{"compound": "SnFe₂Sr₂BaO₉", "space_group": "P3̄m1", "method": "MACE-MPA-0 (machine-learned potential)", "remark": "doubtful: the cell and its end members may not have kept one structure", "energy of mixing from Sr3Fe2SnO9 and Ba3Fe2SnO9 in the P-3m1 structure [meV/atom]": 5.112}
{"compound": "SnFe₂SrBa₂O₉", "space_group": "P3̄m1", "method": "r2SCAN", "remark": "doubtful: the cell and its end members may not have kept one structure", "energy of mixing from Sr3Fe2SnO9 and Ba3Fe2SnO9 in the P-3m1 structure [meV/atom]": 2.025}